{"formula": "Mo3Al3SiGe2", "sg": "C2", "xc": "r²SCAN", "mean distance from Ge to its 10 nearest neighbours [Å]": 2.707, "mean distance from Si to its 10 nearest neighbours [Å]": 2.692}
{"formula": "Co8Si2VGe", "sg": "Pm", "xc": "PBEsol", "mean distance from Ge to its 10 nearest neighbours [Å]": 2.415, "mean distance from V to its 10 nearest neighbours [Å]": 2.414}